{"formula": "InScPI", "sg": "P4mm", "case": "at 1.5 GPa", "xc": "optB88-vdW", "DOS within ~0.2 eV of EF [states/eV per atom]": 0.096}
{"formula": "In2CO", "sg": "No. 123", "case": "biaxial ε∥ = -2%, (001) plane", "xc": "MACE-MPA-0 (machine-learned potential)", "E_strain [meV/atom]": 7.248, "average in-plane stress (tensile positive) [GPa]": -4.587}
{"formula": "Co7Fe", "sg": "No. 187", "case": "biaxial ε∥ = +0.8%, (0001) plane", "xc": "DFT (PBEsol)", "total magnetic moment per atom [μB/atom]": 1.7}
{"formula": "AlZn2V", "sg": "No. 123", "case": "(100) biaxial strain, ε∥ = -3%, ε⊥ = 0", "xc": "DFT (PBEsol)", "calculated band gap [eV]": 0.0}
{"formula": "rhombohedral elemental antimony", "sg": "No. 166", "case": "biaxial ε∥ = -1%, (0001) plane", "xc": "DFT (PBE)", "remark": "doubtful", "DOS within ~0.2 eV of EF [states/eV per atom]": 0.083}
{"formula": "potassium orthostannate", "sg": "No. 215", "xc": "DFT (PBEsol)", "minimum optical phonon frequency ω_min at the Γ point (imaginary modes negative) [1/cm]": 27.46, "average high-frequency dielectric constant": 3.055, "polarization-averaged long-wavelength refractive index": 1.748, "Δn (ne − no)": 0.000}
{"formula": "MoTiCaO6", "sg": "No. 149", "case": "-2% uniaxial deformation along [0001]", "xc": "DFT (PBE)", "calculated minimum direct energy gap [eV]": 2.672}
{"formula": "Ag3Co3Fe2", "sg": "No. 99", "xc": "DFT (PBE)", "remark": "doubtful", "DOS spin polarization near EF [%]": -50.84}
{"formula": "PbRbCsCl6", "sg": "No. 216", "xc": "DFT (PBEsol)", "conduction-band effective mass [mₑ]": 0.42}
{"formula": "PdCoFe2", "sg": "No. 47", "xc": "RPBE", "DOS within ~0.2 eV of EF [states/eV per atom]": 0.977, "average band velocity magnitude at EF [10⁵ m/s]": 3.042, "DOS spin polarization near EF [%]": -71.28, "maximum site-projected spin moment [μB]": 2.802}
{"formula": "Pt6GeTa", "sg": "P4/mmm", "case": "at 1.5 GPa", "xc": "DFT (PBEsol)", "calculated band gap [eV]": 0.0}
{"formula": "NiPdCoRu", "sg": "No. 47", "case": "biaxial ε∥ = +1.5%, (001) plane", "xc": "DFT (PBEsol)", "DOS within ~0.2 eV of EF [states/eV per atom]": 1.408, "DOS spin polarization near EF [%]": -20.91, "maximum site-projected spin moment [μB]": 1.884}
{"formula": "ScGa3Al2P6", "sg": "P3m1", "xc": "DFT (PBE)", "conduction-band effective mass [mₑ]": 0.70}
{"formula": "SnGe3Si2N8", "sg": "No. 6", "xc": "DFT (PBEsol)", "remark": "doubtful", "E_f [eV per atom]": -0.4}
{"formula": "Co4Ir2TaW", "sg": "No. 38", "xc": "PET-OMat-S (machine-learned potential)", "remark": "without LO-TO splitting", "highest Γ-point phonon frequency [1/cm]": 266}
{"formula": "Cd2SeTe", "sg": "P4/mmm", "case": "at 1.5 GPa", "xc": "r2SCAN meta-GGA", "θD from elastic constants [K]": 231.2}
{"formula": "OsFeSr2O6", "sg": "No. 123", "xc": "DFT (PBE)", "E_f [eV per atom]": -1.9}
{"formula": "ordered In0.5Ga1.5O3", "sg": "No. 8", "xc": "rSCAN", "conduction-band effective mass [mₑ]": 0.24}
{"formula": "SnGe3", "sg": "P-4m2", "case": "+2% biaxial strain in the (100) plane, other dimensions held", "xc": "GFN1-xTB (tight binding)", "remark": "without LO-TO splitting", "highest Γ-point phonon frequency [1/cm]": 216}
{"formula": "ordered Sc0.6Al0.4N", "sg": "No. 139", "xc": "PET-OMAD-S (machine-learned potential)", "E_f [eV per atom]": -1.7}
{"formula": "scandium(III) nitride", "sg": "No. 194", "case": "biaxial ε∥ = -0.75%, (0001) plane", "xc": "DFT-LDA", "remark": "doubtful: the gap is so narrow that the bands may be inverted", "conduction-band effective mass [mₑ]": 0.31}
{"formula": "TeCr3O8", "sg": "No. 6", "xc": "HSE06 hybrid DFT", "total magnetic moment per atom [μB/atom]": 0.5}
{"formula": "lithium metaniobate", "sg": "No. 38", "xc": "LAK", "calculated band gap [eV]": 3.0, "measured": "LiNbO3 (R3c): optical gap 3.68 eV (direct, stoichiometric composition)"}
{"formula": "ordered Al0.5Ga0.5As", "sg": "No. 8", "case": "Cm ordered phase, 44% dissimilar pairs", "xc": "DFT (PBEsol)", "V/N [Å³ per atom]": 23}